Simulation summary

Calculations on single Co atom on freestanding h-BN monolayer with a 21.8° tilt grain boundary of pentagon-heptagon (5-7) pairs containing B-B bonds with RPBE on r²SCAN+rVV10 geometries (remark: the same calculation in r2SCAN+rVV10 missed its lab check) yield a binding energy (at its deepest site, against the free atom, positive if bound) of 0.78 eV, an energy relative to the free atom (at the transition state for passing through) of 0.47 eV, an energy relative to an adatom on the pristine sheet (at its deepest site) of -0.77 eV and an energy relative to an adatom on the pristine sheet (at the transition state for passing through) of 0.47 eV. With r²SCAN on HSE06 geometries, we obtain for Sb on Si's site in alpha-quartz SiO2 (P3221) (charge 0, spin 1/2, about C1 symmetry, nucleus: O with 1 Si at 1.61 Å and 1 Sb at 1.91 Å, 1.91 Å from the atom with the most spin) a quadrupole coupling eQVzz/h of ¹⁷O of -6.47 MHz and a net spin on the atom (in its Voronoi cell) of 0.022 electrons. Calculations on an isolated pair of neutral Rh and Re atoms (lowest electronic state found, relative to the separate atoms) with scalar-relativistic ωB97M-V (remark: not checked against measurements; lacks spin-orbit coupling, which matters here) yield an interaction energy (1.8 Å apart) of 1.431 eV, an interaction energy (2 Å apart) of -1.157 eV and an interaction energy (2.2 Å apart) of -1.815 eV. Calculations on Si3Ge (P-4m2) with B on 6.25% of the Ge sites (7.5×10²⁰ cm⁻³) (ordered alloy, periodic array of neutral dopants, at the undoped r2SCAN lattice, no spin-orbit coupling) with LAK on r²SCAN geometries (remark: the same calculation in HSE06 missed its lab check) yield an optical effective mass along c (undoped host with as many holes in rigid bands) of 0.359 m_e and an optical effective mass perpendicular to c (undoped host with as many holes in rigid bands) of 0.358 m_e. With PBEsol, we obtain for GaN with the flat-layer hexagonal structure, held unbuckled (in-plane cell vectors of the wurtzite phase's (0001) plane scaled by +3% biaxial strain) (remark: not checked against measurements) an energy relative to the wurtzite film of 421.0 meV per formula unit. With RPBE//rev-vdW-DF2, we obtain for the reaction cyclo[CH2CH2CH2CH2CH]* → cyclo[CH2CH2CH2CHCH]* + H* on Rh(211) (remark: not checked against measurements) a reaction energy (each species adsorbed separately) of -0.47 eV. Calculations on gaseous YF (name: yttrium monofluoride) with binary-encounter-Bethe (BEB) theory on Hartree-Fock orbitals with an ωB97M-V threshold (remark: not checked against measurements; Hartree-Fock's electronic state may differ from DFT's) yield a peak total electron-impact ionization cross section of 6.46 Å² and an electron energy at the peak of the ionization cross section of 52 eV. Calculations on a freestanding 0.42 nm thick membrane with (110) surface orientation, made of TiAl (P4/mmm) (3-atomic-layer film, symmetric Al termination, indexed in the four-atom cell setting) with RPBE on rescaled r²SCAN geometries yield a density of states at the Fermi level of 0.615 states/(eV atom). With ωB97M-V/SMD//B3LYP-D4 with 12 explicit outer waters, we obtain for the dication [Ga(C4H5NO2)(OH)(H2O)4]²⁺ in water (octahedral, singlet, ligand bound by 1 carbonyl O, protonated at amide N; ligand, in any protonation state: succinimidate) a total intrinsic atomic orbital charge on the outer waters of 0.64 e. With r²SCAN+rVV10, we obtain for the ligand transfer F* + Si(CH3)4 → CH3* + SiF(CH3)3, which hands CH3 to a top Ca atom (originally bonded to 7 F) on (111) facet of CaF2 (lateral cell area of 1.52 nm²) a C-Ca distance at the transition state (a bond that the reaction forms) of 2.83 Å, a Si-F distance at the transition state (a bond that the reaction forms) of 1.70 Å, a Si-C distance at the transition state (a bond that the reaction breaks) of 2.45 Å, a F-Ca distance at the transition state (a bond that the reaction breaks, shortest of 3) of 2.33 Å, a F-Ca distance at the transition state (a bond that the reaction breaks, longest of 3) of 4.71 Å and a lower bound on the transition state's imaginary frequency of 538 cm-1. Calculations on the product complex of the gas-phase protolysis Ni(CH2CHCH2)Cp + HI → NiCpI + CH3CHCH2 (spin multiplicity 1) with ωB97X-D3(BJ) yield an entropy at 298 K and 1 bar relative to the separated reactants of -139.4 J/(mol K) and a total Hirshfeld charge on the first reactant's atoms of 0.22 e. Calculations on the H2O + GeCl(OH)2(OGeH3) reaction yielding GeH3(OH) + GeCl(OH)3 in water (1 M undissociated species in pure water, implicit solvent only) with r²SCAN-D4/SMD//B3LYP-D4 (remark: checked against only a few measurements) yield a Gibbs energy of reaction at 25 °C of -3.3 kJ/mol.